crystal & space group & functional & bulk modulus [GPa] \\
\hline
ThFe$_{2}$GaC & Cmcm, No. 63 & r²SCAN & 139 \\
Mo(NH$_{3}$)F$_{6}$ & Cm, No. 8 & r2SCAN+rVV10 & 18 \\
ZnSi$_{3}$P$_{2}$ & I-4, No. 82 & LAK & 92 \\
HI$_{2}$O$_{5}$F & P1, No. 1 & r2SCAN+rVV10 & 22 \\
BaCaSn4 & P-3m1 & r²SCAN & 39 \\
Mg$_{3}$B$_{6}$C$_{8}$ & P6$_{3}$, No. 173 & r²SCAN & 160 \\
TiMoCo$_{2}$Ge$_{2}$ & Pmn2$_{1}$, No. 31 & r2SCAN+rVV10 & 192 \\
V$_{6}$Mo$_{3}$C$_{8}$ & P6$_{3}$/mcm, No. 193 & r²SCAN & 289 \\
ZrNbMoN2 & P4/nmm & r²SCAN & 279 \\
Y$_{2}$MgSe$_{4}$ & C2/m, No. 12 & r2SCAN+rVV10 & 49 \\
CsMnSe$_{2}$ & I-4m2, No. 119 & r²SCAN & 28 \\
LuTiO$_{3}$ & Cc, No. 9 & r2SCAN+U & 167 \\
Hf2Ti3N4 & P-3m1 & r²SCAN & 242 \\
Co$_{2}$AlGe & P-6m2, No. 187 & r²SCAN & 159 \\
TiFeZn & P3m1, No. 156 & r²SCAN & 127 \\
K$_{2}$TaTcO$_{5}$F & Cmmm, No. 65 & r²SCAN & 163 \\